Q: What does TASK give for O substituted for the threefold-coordinated As of a dangling bond backed by three Ga, near the HfO2/GaAs(110) interface (1.1 Å deep in GaAs from interface 2, the bottom (110) face of GaAs in contact with HfO2) (remark: one site in one model; a metastable level in HSE06; includes a wider rearrangement of the stack; the carrier is trapped on other atoms nearby; the same calculation in HSE06 missed its lab check)?
A: The E(0/-1) − EV, with EV of GaAs is 0.76 eV.

Task: estimate the rev-vdW-DF2 result for the band of the antisymmetric C-H stretch of CH3 bonded to N (the higher in wavenumber of 2 such; 6 modes per cell) at the reacting site after the step La-O-H* + Hf(NMe2)4 → La-O-Hf(NMe2)3* + HNMe2 (earlier: LaCp3 binds at O-H and loses Cp as CpH, then H2O replaces the grafted group's Cp with OH, releasing CpH (twice)) on SiO2(101) (α-cristobalite, 4.9 single silanols/nm²) (1.6 nm² supercell) (remark: such values missed their lab check in r2SCAN+rVV10; other bonds also changed, which the equation doesn't show; the product may have lower forms).
Answer: harmonic vibrational frequency (intensity-weighted average) 2962 cm-1